First-principles data

We ran PBEsol on Si: the Si(001) surface with 2 B and 4 H added, structure 822b1f and found that its energy from the start is 0.29 eV.